Calculated properties

Crystal; Space group; System; Functional; Remark; Result
Pb3Hg2SeTe4; #166; -; PBEsol; -; lowest Γ-point phonon frequency excluding acoustic modes (imaginary reported as negative) -26.10 cm^-1
Ba2ZnSbO6; #225; -; vdW-DF2; -; volume 15.1 A^3/atom
CaOBr; C2/m; -; LDA; -; volume 20.1 A^3/atom
CsHBrI; #6; -; r2SCAN; -; ε(0) 6.6
CaFeO2; P4/mmm; on the lattice of CaCuO2; r2SCAN; -; "near-Fermi-level density of states (DOS, window half-width ≈ 0.2 eV) 0.308 states/eV per atom; mean Fermi speed 3.862 10⁵ m/s; spin polarization ratio near the Fermi energy -65.92 %; highest spin magnetic moment among all atomic sites 3.184 μB"
ScAl3N4 (scandium aluminum nitride); #38; -; PBEsol; without LO-TO splitting; top zone-centre optical mode 719 cm^-1
NaTl2NbSe4 (sodium thallium niobium selenide); #121; -; PBEsol; -; "elastic modulus C13 13.32 GPa; elastic modulus C33 39.55 GPa; elastic modulus C44 2.55 GPa; Hill-averaged Poisson ratio 0.377; polycrystalline P-wave velocity 2.309 km s⁻¹; speed of sound (shear waves, polycrystal) 1.025 km s⁻¹"
ScZr2Si (scandium zirconium silicide); #119; lattice parameters set to ScZr2Al values; r2SCAN; -; lowest Γ-point phonon frequency excluding acoustic modes (imaginary reported as negative) 115.5 cm^-1
PbCdSSe; #156; -; HSE06; -; calculated bandgap energy 2.03 eV
Sr2HfS4; Pbam; -; PBEsol; without LO-TO splitting; top zone-centre optical mode 330 cm^-1
ScTaO4 (scandium tantalum oxide); #12; -; PBEsol; -; effective mass of electrons 0.93 m₀
Cu2ZnPbS2Se2; #42; -; optB88-vdW; -; calculated bandgap energy 0.00 eV
Sn3Te2Se; P-3m1; -; r2SCAN; -; lowest Γ-point phonon frequency excluding acoustic modes (imaginary reported as negative) -50.56 cm^-1
TaNb2Ru intermetallic; #216; -; PET-OMat-S (machine-learned potential); -; incompressibility 211 GPa
CdZn3Te4 (cadmium zinc telluride); #115; +1.6% equibiaxial strain in (001); SevenNet-0 (machine-learned potential); -; "E_strain 1.975 meV/atom; average in-plane stress (tensile positive) 0.604 GPa"
RbCa2Cl5 (rubidium calcium chloride); #71; shear strain of +1.2% between the [010] and [100] directions; mBEEF; -; "E_strain 0.035 meV/atom; shear stress component 0.056 GPa"
HfZr3Ta4N4 (hafnium zirconium tantalum nitride); #107; -; r2SCAN; without LO-TO splitting; top zone-centre optical mode 581 cm^-1
Ag2HgPbSe2Te2; #42; -; HSE06; doubtful: it includes the strain energy of another functional's geometry; ΔEf -0.20 eV/atom
Hf3Zn; Pm-3m; -; PBEsol; without LO-TO splitting; top zone-centre optical mode 158 cm^-1
Ga2TeSe; #99; -; r2SCAN; -; "ρ0λ within the basal plane 9.402 10⁻¹⁶ Ω m²; c-axis resistivity–mean free path product 115.7 10⁻¹⁶ Ω m²"
NbPtAl2 intermetallic; #123; under uniaxial strain of -1.5% in the [001] direction; HSE06; -; "near-Fermi-level density of states (DOS, window half-width ≈ 0.2 eV) 0.363 states/eV per atom; mean Fermi speed 5.392 10⁵ m/s"
Pd3PtPb4 intermetallic; #6; -; PBEsol; -; lowest Γ-point phonon frequency excluding acoustic modes (imaginary reported as negative) 50.71 cm^-1
Ti2Pt2NiCuAl2; #115; -; MS-B86bl; -; near-Fermi-level density of states (DOS, window half-width ≈ 0.2 eV) 0.603 states/eV per atom
IrTeI; #156; -; rev-vdW-DF2; -; ΔEf -0.26 eV/atom